According to PET-OMAD-S (machine-learned potential), orthorhombic HfNb<sub>2</sub>Pd<sub>15</sub>Si<sub>3</sub> (space group Cmmm) (-0.8% uniaxial deformation along [010]) has an elastic strain energy of 0.738 meV atom⁻¹ and a uniaxial stress σ (positive in tension) of -1.957 GPa.
At the PET-OMat-S (machine-learned potential) level, tetragonal Cr<sub>8</sub>Ir (space group I4/mmm) (+1.5% uniaxial deformation along [001]) shows an elastic strain energy of 2.670 meV atom⁻¹ and a uniaxial stress σ (positive in tension) of 4.654 GPa.
At the rev-vdW-DF2 level, orthorhombic ZnSnSCl<sub>2</sub> (space group Cmcm) (-0.8% uniaxial deformation along [001]) shows an elastic strain energy of 0.214 meV atom⁻¹ and a uniaxial stress σ (positive in tension) of -0.354 GPa.
At the PET-OMAD-S (machine-learned potential) level, monoclinic Ir<sub>2</sub>NiCu<sub>2</sub>Al<sub>5</sub> (space group Cm) (-1.5% (010) biaxial strain) shows an elastic strain energy of 5.655 meV atom⁻¹ and an average of the two in-plane principal stresses (tension taken as positive) of -4.420 GPa.
According to PET-OMAD-S (machine-learned potential), hexagonal TiS (titanium monosulphide) (space group P-6m2) (+2.4% biaxial strain in (11-20), no Poisson relaxation) has an elastic strain energy of 18.15 meV atom⁻¹ and an average of the two in-plane principal stresses (tension taken as positive) of 8.099 GPa.
According to r2SCAN, tetragonal NiAgGa<sub>4</sub> (space group P4/mmm) (-3% uniaxial deformation along [001]) (remark: doubtful) has an elastic strain energy of 2.154 meV atom⁻¹.
At the MACE-MPA-0 (machine-learned potential) level, trigonal Na<sub>2</sub>IrF<sub>6</sub> (disodium hexafluoroiridate) (space group P-31m) (+1% biaxial strain in (0001), no Poisson relaxation) shows an elastic strain energy of 0.765 meV atom⁻¹ and an average of the two in-plane principal stresses (tension taken as positive) of 0.838 GPa.
According to MACE-MPA-0 (machine-learned potential), trigonal K<sub>2</sub>NaTa<sub>3</sub>O<sub>9</sub> (space group P-3m1) (-0.8% (0001) biaxial strain) has an elastic strain energy of 1.654 meV atom⁻¹ and an average of the two in-plane principal stresses (tension taken as positive) of -2.573 GPa.
According to Stillinger-Weber (force field), tetragonal ordered CdSe<sub>0.5</sub>Te<sub>0.5</sub> (space group P-4m2) (+2% uniaxial deformation along [100]) has an elastic strain energy of 2.392 meV atom⁻¹ and a uniaxial stress σ (positive in tension) of 1.248 GPa.
According to PET-OMat-S (machine-learned potential), rhombohedral Ru<sub>3</sub>PtAl<sub>4</sub> (space group R-3m) (+1.5% biaxial strain in (0001), no Poisson relaxation) has an elastic strain energy of 8.545 meV atom⁻¹ and an average of the two in-plane principal stresses (tension taken as positive) of 6.448 GPa.
At the PET-MAD-S 1.6 (machine-learned potential) level, rhombohedral VB<sub>3</sub> (space group R-3m) (+0.8% uniaxial deformation along [1-100]) shows an elastic strain energy of 0.721 meV atom⁻¹ and a uniaxial stress σ (positive in tension) of 3.769 GPa.
According to PBEsol, monoclinic ordered In<sub>1.75</sub>Ga<sub>0.25</sub>AsBi (space group Pm) (-1% uniaxial deformation along [010]) has an elastic strain energy of 0.435 meV atom⁻¹ and a uniaxial stress σ (positive in tension) of -0.416 GPa.
According to SevenNet-l3i5 (machine-learned potential), orthorhombic Zr<sub>3</sub>Co<sub>3</sub>Zn<sub>2</sub>Hg (space group Amm2) (-4.5% (001) biaxial strain) has an elastic strain energy of 25.00 meV atom⁻¹ and an average of the two in-plane principal stresses (tension taken as positive) of -6.040 GPa.
According to MACE-MPA-0 (machine-learned potential), orthorhombic Mg<sub>2</sub>Ni<sub>2</sub>Al (space group Immm) (sheared by +6.75% between the [001] and [100] axes) has an elastic strain energy of 9.584 meV atom⁻¹ and a τ<sub>shear</sub> of 2.903 GPa.
According to WC, monoclinic Pb<sub>6</sub>S<sub>2</sub>SeTe<sub>3</sub> (space group C2/m) (-0.75% (001) biaxial strain) has an elastic strain energy of 0.775 meV atom⁻¹ and an average of the two in-plane principal stresses (tension taken as positive) of -0.541 GPa.
According to r2SCAN, orthorhombic GaIn<sub>5</sub>As<sub>3</sub>Sb<sub>3</sub> (space group Pmm2) (+2.4% uniaxial deformation along [100]) has an elastic strain energy of 3.718 meV atom⁻¹ and a uniaxial stress σ (positive in tension) of 1.504 GPa.
According to PET-OMat-S (machine-learned potential), hexagonal CoIn<sub>8</sub> (space group P-62m) (-0.75% (0001) biaxial strain) has an elastic strain energy of 0.347 meV atom⁻¹ and an average of the two in-plane principal stresses (tension taken as positive) of -0.300 GPa.
According to rev-vdW-DF2, trigonal Cd<sub>2</sub>Al<sub>2</sub>Se<sub>3</sub>Te<sub>2</sub> (space group P-3m1) (-1.5% (0001) biaxial strain) has an elastic strain energy of 3.845 meV atom⁻¹ and an average of the two in-plane principal stresses (tension taken as positive) of -1.438 GPa.
At the LDA level, trigonal Cd<sub>2</sub>ZnS<sub>2</sub>Te (space group P3m1) (-0.75% uniaxial deformation along [1-100]) shows an elastic strain energy of 0.164 meV atom⁻¹ and a uniaxial stress σ (positive in tension) of -0.336 GPa.
According to PET-OMat-S (machine-learned potential), orthorhombic Na<sub>2</sub>SeO<sub>4</sub> (disodium selenate) (space group Cmcm) (+1.5% uniaxial deformation along [010]) has an elastic strain energy of 0.629 meV atom⁻¹ and a uniaxial stress σ (positive in tension) of 0.900 GPa.
According to MACE-MPA-0 (machine-learned potential), Ga4SnSb2Te (space group Fmm2) (+0.8% biaxial strain in the (001) plane) has an elastic strain energy of 0.636 meV atom⁻¹ and an average of the two in-plane principal stresses (tension taken as positive) of 0.419 GPa.
At the MACE-MPA-0 (machine-learned potential) level, Fe3Ge (space group Pm-3m) (+3% biaxial strain in the (001) plane) shows an elastic strain energy of 6.051 meV atom⁻¹ and an average of the two in-plane principal stresses (tension taken as positive) of 1.888 GPa.
According to MACE-MPA-0 (machine-learned potential), rhombohedral ordered Mg<sub>0.25</sub>Hg<sub>0.75</sub>S<sub>0.5</sub>Se<sub>0.5</sub> (space group R3m) (+2% (0001) biaxial strain) has an elastic strain energy of 5.583 meV atom⁻¹ and an average of the two in-plane principal stresses (tension taken as positive) of 1.573 GPa.
According to r2SCAN, monoclinic Ba<sub>2</sub>SrIn<sub>2</sub>As<sub>4</sub> (space group C2/m) (+0.8% (001) biaxial strain) has an elastic strain energy of 0.921 meV atom⁻¹ and an average of the two in-plane principal stresses (tension taken as positive) of 0.663 GPa.
At the SevenNet-l3i5 (machine-learned potential) level, triclinic Ag<sub>2</sub>CuPO<sub>4</sub> (space group P1) (-1.6% uniaxial deformation along [001]) shows an elastic strain energy of 0.491 meV atom⁻¹ and a uniaxial stress σ (positive in tension) of -0.751 GPa.
At the rev-vdW-DF2 level, orthorhombic HfTe<sub>5</sub> (hafnium pentatelluride) (space group Cmcm) (-4.5% uniaxial deformation along [100]) shows an elastic strain energy of 15.29 meV atom⁻¹ and a uniaxial stress σ (positive in tension) of -3.386 GPa.
At the r2SCAN level, tetragonal RhCo<sub>4</sub>Ga<sub>5</sub> (space group P4/mmm) (+1% uniaxial deformation along [001]) (remark: doubtful) shows an elastic strain energy of 0.338 meV atom⁻¹ and a uniaxial stress σ (positive in tension) of 0.959 GPa.
According to SevenNet-l3i5 (machine-learned potential), stannite copper cadmium tin selenide (space group I-42m) (-3% uniaxial deformation along [100], cell otherwise fixed) has an elastic strain energy of 5.011 meV atom⁻¹ and a uniaxial stress σ (positive in tension) of -2.128 GPa.
At the PET-OMat-S (machine-learned potential) level, orthorhombic lead zirconium oxide (+3% (001) biaxial strain) shows an elastic strain energy of 14.27 meV atom⁻¹ and an average of the two in-plane principal stresses (tension taken as positive) of 4.531 GPa.
At the r2SCAN level, tetragonal RuAl<sub>2</sub> (space group I4/mmm) (-1.5% (100) biaxial strain) shows an elastic strain energy of 7.197 meV atom⁻¹ and an average of the two in-plane principal stresses (tension taken as positive) of -5.572 GPa.
At the r2SCAN+D3(BJ) level, triclinic Sc<sub>2</sub>Si<sub>4</sub>O<sub>11</sub> (space group P-1) (+1.6% uniaxial deformation along [100], cell otherwise fixed) shows an elastic strain energy of 2.034 meV atom⁻¹ and a uniaxial stress σ (positive in tension) of 3.272 GPa.
At the rev-vdW-DF2 level, GeSb2S4 (space group R3m) (+1.6% biaxial strain in the (0001) plane, other dimensions held) shows an elastic strain energy of 3.984 meV atom⁻¹ and an average of the two in-plane principal stresses (tension taken as positive) of 1.818 GPa.